Calculations on ZnPbS$_{2}$ [R$\bar{3}$m] with PBEsol yield a density of 6.868 g/cm³, a mean distance to the nearest neighbour of 2.654 Å, a lattice constant a of 3.823 Å, a lattice constant c of 19.29 Å and a mean distance from the Pb site to its 6 nearest neighbours of 2.916 Å.

With Stillinger-Weber (force field), we obtain for an atomically thin sheet of MoSe$_{2}$ (uniaxial strain of +1% in the sheet plane, transverse to the shortest primitive vector) an energy relative to the unstrained cell of 1.010 meV/atom and a uniaxial stress, positive in tension of 1.021 N/m.

With LDA, we obtain for AgBiF$_{4}$ [R$\bar{3}$m] a volume of 14.5 Å³ per atom.

Calculations on TaMoN2 [P-6m2] with PET-OMAD-S (machine-learned potential) yield a shear modulus (Hill average) of 173.8 GPa, a Young's modulus (Hill average) of 443.7 GPa, an elastic constant C11 of 543.1 GPa, an elastic constant C12 of 198.3 GPa, an elastic constant C13 of 210.0 GPa and an elastic constant C33 of 674.4 GPa.

With PBEsol, we obtain for GeSb$_{2}$Te$_{4}$ [R$\bar{3}$m] (+0.5% (0001) biaxial strain) an energy relative to the unstrained cell of 0.350 meV/atom and a mean in-plane stress, positive in tension of 0.321 GPa.

Calculations on scheelite-type HfGeO$_{4}$ with PBEsol yield a density of 8.550 g/cm³, a mean distance to the nearest neighbour of 1.836 Å, a lattice constant a of 4.843 Å and a mean distance from the Hf site to its 8 nearest neighbours of 2.176 Å. In experiments on HfGeO4 (I41/a), a = 4.849 Å (scheelite, X-ray diffraction).

With RPBE, we obtain for NiGeS2 [P-3m1] a density of states within about 0.2 eV of the Fermi level of 0.626 states/eV per atom and a mean Fermi velocity of 4.567 10⁵ m/s.

With PBEsol, we obtain for Mg$_{2}$AsI [P3m1] (-2.25% biaxial (10$\bar{1}$0) strain at constant perpendicular cell length) an energy relative to the unstrained cell of 9.770 meV/atom and a mean in-plane stress, positive in tension of -2.651 GPa.

Calculations on La$_{5}$CoGe$_{3}$ [P6$_{3}$/mcm] with PBE yield a largest spin moment on one atom of 0.000 μB.

With PBEsol, we obtain for LiZnF$_{3}$ [Pnma] an energy of formation of -2.54 eV per atom.

Calculations on PdIn$_{2}$ [R3m] (constrained to the AuIn$_{2}$ lattice) with PBE yield a theoretical band gap of 0.00 eV.

Calculations on AgFe$_{11}$O$_{17}$ [Cm] with PBE+U yield a theoretical gap between filled and empty bands at the mesh's k-points, which can be wider than the band gap (0 if under 0.1 eV) of 2.09 eV.

With PBE, we obtain for WMoSe6 [P4mm] an energy of formation of 0.10 eV per atom.

With PBEsol, we obtain for ZrGeO4 [Pmn21] a density of 5.689 g/cm³, a mean distance to the nearest neighbour of 1.943 Å, a lattice constant a of 3.094 Å, a lattice constant b of 9.315 Å, a lattice constant c of 4.615 Å and a mean distance from the Zr site to its 6 nearest neighbours of 2.077 Å.

Calculations on WS$_{2}$ [P6$_{3}$/mmc] (+2% (0001) biaxial strain) with PBE0@PBE yield a theoretical band gap of 1.98 eV. Experimentally, unstrained WS2 (2H, P63/mmc) has a band gap of 1.3 eV (indirect).

With optB88-vdW, we obtain for K$_{2}$PtC$_{2}$ [P$\bar{3}$m1] a volume of 23.6 Å³ per atom.

Calculations on ordered Hg$_{0.2}$Cd$_{0.8}$S$_{0.6}$Se$_{0.4}$ [R3m] with PBEsol yield a density of 5.704 g/cm³, a mean distance to the nearest neighbour of 2.553 Å, a lattice constant a of 4.205 Å, a lattice constant c of 51.57 Å and a mean distance from the Cd site to its 4 nearest neighbours of 2.570 Å.

Calculations on Cd$_{6}$STe$_{5}$ [Cm] with WC yield a hole mass (harmonic mean over directions) of 0.129 m_e.

Calculations on SrPbTi$_{2}$O$_{6}$ [Pmm2] with SevenNet-0 (machine-learned potential) (remark: doubtful: it relaxed to a cell whose proportions differ from the given one's by over 8%) yield a lowest optical phonon at the zone centre (negative if imaginary) of 70.50 cm⁻¹.

With PBE, we obtain for ordered Al$_{0.5}$In$_{0.5}$ [P4/mmm] a lattice constant a of 3.218 Å, a lattice constant c of 4.271 Å, a density of 5.323 g/cm³, a mean distance to the nearest neighbour of 3.121 Å and a shortest distance from In to another atom of 3.121 Å.

With PBE, we obtain for FeIr$_{3}$ [Pm$\bar{3}$m] (remark: not the ground state) a density of 18.75 g/cm³, a mean distance to the nearest neighbour of 2.706 Å, a lattice constant a of 3.826 Å and a mean distance from the Ir site to its 12 nearest neighbours of 2.706 Å. Measurements on FeIr3 (Pm-3m) find a density of 19.3 g/cm³ (chengdeite, X-ray density) and a = 3.792 Å (chengdeite).

Calculations on Ti$_{2}$VCN$_{2}$ [C2/m] (-1% (100) biaxial strain) with PW91 yield a theoretical band gap of 0.00 eV.

Calculations on Ta5NbC2N4 [Cm] with PBE yield a theoretical band gap of 0.00 eV.

Calculations on ordered GaP$_{0.25}$As$_{0.5}$Sb$_{0.25}$ [P3m1] with PBEsol yield a lattice constant a of 4.030 Å, a lattice constant c of 13.31 Å, a density of 5.159 g/cm³ and a mean distance to the nearest neighbour of 2.444 Å.